First-principles data

Task: estimate the r²SCAN result for neutral antisite Al on the In sublattice (site 3 of 4) in In4AlAsP4 (Cm) (30-atom cell, chemical potentials of the pure elements).
Answer: E_form -0.63 eV

Task: estimate the PBE result for a neutral O vacancy (site 2 of 6) in MgZn2O3 (Cm) (36-atom cell, from the pure elements).
Answer: E_form 4.15 eV

Task: estimate the r²SCAN result for a neutral In vacancy (next to 1 As and 3 P) in In2AlP2As (P3m1) (24-atom cell, chemical potentials of the pure elements) (remark: doubtful).
Answer: E_form 4.31 eV

Task: estimate the PBEsol result for a neutral Al vacancy in GaAlP2 (P3m1) (36-atom cell, chemical potentials of the pure elements).
Answer: E_form 4.85 eV

Q: What does optB88-vdW give for a neutral S interstitial in InGaS3 (R32) (30-atom cell, from the pure elements) (remark: doubtful: it includes the strain energy of another functional's geometry)?
A: The E_form is 1.25 eV.

Task: estimate the PET-OMAD-S (machine-learned potential) result for neutral antisite Se on the Te sublattice in Pt2S2SeTe (P3m1) (24-atom cell, chemical potentials of the pure elements) (remark: doubtful: it includes the strain energy of another functional's geometry).
Answer: E_form -0.16 eV

Q: What does r²SCAN give for a neutral Ti vacancy in geikielite (magnesium titanate) (R-3) (40-atom cell, chemical potentials of the pure elements) (remark: doubtful: it includes the strain energy of another functional's geometry)?
A: The E_form is 15.85 eV.

Task: estimate the MACE-MPA-0 (machine-learned potential) result for a neutral Pd vacancy in CoPdTe4 (P2/m) (24-atom cell, chemical potentials of the pure elements).
Answer: E_form 1.41 eV

Q: What does PBEsol+D3 give for a neutral Al interstitial in In4AlPAs4 (Cm) (30-atom cell, from the pure elements) (remark: doubtful: it includes the strain energy of another functional's geometry)?
A: The E_form is 2.08 eV.

Q: What does PET-OMat-S (machine-learned potential) give for a neutral Ti vacancy in TaTiCN (P4/mmm) (32-atom cell, chemical potentials of the pure elements)?
A: The E_form is 3.93 eV.

Q: What does PBE+D3(BJ) give for a neutral S vacancy (site 3 of 4) in 8H-zinc sulfide (in the zinc-rich limit, using a cell of 48 atoms) (remark: doubtful: it includes the strain energy of another functional's geometry)?
A: The E_form is 1.85 eV.

Task: estimate the LDA result for a neutral Ga vacancy (site 1 of 2) in InGa5Al2N8 (I-4m2) (32-atom cell, from the pure elements) (remark: doubtful: it includes the strain energy of another functional's geometry).
Answer: E_form 7.79 eV